Simulation summary

Q: What does PBEsol give for RhAgCu₆ (space group Pmm2)?
A: The formation energy is 0.09 eV per atom.

Task: estimate the HSE06 result for Cs₂SiS₃ (space group C2/m) (+1% [100] uniaxial strain).
Answer: V/N 34.6 Å^3/atom

Task: estimate the HSE06 result for SrTaF₇ (space group P2₁/m).
Answer: computed direct band gap 7.912 eV

Q: What does PBEsol give for TaNbRu₂Cu₄ (space group Pmm2) (+2% [001] uniaxial strain)?
A: The V/N is 13.5 Å^3/atom.

Q: What does LDA give for VRhPtPd (space group P4mm)?
A: The DOS within ~0.4 eV of EF is 0.998 states/eV per atom.

Q: What does r2SCAN give for Ga₄C₂SSe (space group I4̄) (lattice parameters set to Al₄C₂SSe values)?
A: The effective mass of electrons is 0.32 m0.

Task: estimate the PBEsol result for Ca₂Pt₂Zn (space group Immm).
Answer: formation energy -0.84 eV per atom

Task: estimate the PET-OMat-S (machine-learned potential) result for In₄GaAs₃Sb₂ (space group Imm2) (+2.25% biaxial strain parallel to (010), zero out-of-plane strain).
Answer: E_strained − E_unstrained 8.378 meV per atom and average in-plane stress (tensile positive) 2.255 GPa

Q: What does LAK give for Si2N2O (space group Cmc21) (+3.6% shear strain between [100] and [010])?
A: The computed band gap Eg is 5.57 eV.

Q: What does r2SCAN give for double perovskite LiLa₂NbO₆ (+1% [001] uniaxial strain)?
A: The V/N is 12.9 Å^3/atom.

Q: What does r²SCAN+D4 give for C₁₆H₁₅ (space group P1̄) (P = 1 GPa) (remark: doubtful: the cell isn't fully relaxed)?
A: The V/N is 8.1 Å^3/atom.

Task: estimate the r2SCAN result for Ta₃WSe₆ (space group R3) (remark: doubtful: the average over energy may be far from the value at the Fermi level itself, and can even change the other way).
Answer: DOS within ~0.2 eV of EF 0.587 states/eV per atom

Q: What does LDA give for VAg6In (space group P4/mmm) (remark: not the ground state)?
A: The net magnetization is 0.37 μB per atom.

Task: estimate the r2SCAN result for Ba₂AgSbO₆ (space group I4/m) (+2.4% [001] uniaxial strain) (remark: doubtful).
Answer: effective mass of electrons 2.08 m0

Q: What does ωB97X give for HSbTe2 (space group C2/m)?
A: The absorption edge at α = 10 μm⁻¹ is 5.776 eV, the optical reflectance for 589 nm light is 20.06 %, the n at 589 nm is 2.622, the extinction coefficient k at 589 nm is 0.000, the n at 193 nm is 4.897 and the extinction coefficient k at 193 nm is 1.290.

Q: What does HSE06 give for CaPtPdGe2 (space group I-4m2) (remark: without LO-TO splitting)?
A: The top zone-centre optical mode is 230 cm^-1.

Task: estimate the HSE06 result for CsMnOsO₆ (space group P312).
Answer: max. atomic spin moment ms 2.924 Bohr magnetons

Task: estimate the r2SCAN result for Cs₃NbO₄ (space group Imm2) (+0.75% (001) biaxial strain).
Answer: V/N 26.5 Å^3/atom

Q: What does WC give for BePb₃S₄ (space group I4̄2m)?
A: The computed band gap Eg is 0.30 eV.

Q: What does r2SCAN give for Cs2CdF4 (space group I4/mmm) (on the lattice of Cs2MnF4)?
A: The G_VRH is 15.94 GPa, the Young's modulus (Voigt–Reuss–Hill average) is 43.86 GPa, the C11 is 112.9 GPa, the C12 is 39.33 GPa, the C13 is 34.93 GPa and the C33 is 88.89 GPa.

Q: What does PBEsol give for Ti₄Ir₂Si₃Ge (space group Amm2)?
A: The formation energy is -0.90 eV per atom.

Task: estimate the TM result for In₄NPAs₂ (space group P3m1) (P = 2 GPa).
Answer: DOS within ~0.2 eV of EF 0.098 states/eV per atom

Task: estimate the r²SCAN+rVV10 result for HfVSeTe₃ (space group Pm) (lattice parameters set to HfNbSeTe₃ values).
Answer: computed band gap Eg 0.00 eV

Q: What does PBEsol give for B₆P₃AsSb₂ (space group P3m1)?
A: The formation energy is 0.04 eV per atom.

Task: estimate the r2SCAN result for LiRhSi2 (space group P4/nmm).
Answer: formation energy -0.42 eV per atom

Task: estimate the PBEsol result for PbH₄O₂Br₂ (space group C2/m) (remark: doubtful).
Answer: lattice constant a 9.751 Å and unit-cell parameter b 9.450 Å

Task: estimate the r2SCAN result for Ni₂AgCu₂In (space group P3m1) (remark: doubtful: it includes the strain energy of another functional's geometry).
Answer: formation energy 0.08 eV per atom

Q: What does r2SCAN give for CoZn (space group Pmmn) (remark: doubtful; without LO-TO splitting)?
A: The top zone-centre optical mode is 272 cm^-1.

Task: estimate the r2SCAN result for Ti₅Pt₄NiGe₅ (space group R3m) (P = 6 GPa).
Answer: volume strain εV -3.313 %

Q: What does PET-OMAD-S (machine-learned potential) give for LaTa₂Sn₂ (space group I4/mmm)?
A: The G_VRH is 42.08 GPa, the Young's modulus (Voigt–Reuss–Hill average) is 111.9 GPa, the C11 is 129.7 GPa, the C12 is 113.3 GPa, the C13 is 71.70 GPa and the C33 is 214.7 GPa.

Task: estimate the PBEsol result for CoPtGeSi (space group Pmc2₁).
Answer: DOS within ~0.2 eV of EF 0.244 states/eV per atom

Q: What does r2SCAN give for CsKAu₂Cl₈ (space group C2)?
A: The V/N is 30.2 Å^3/atom.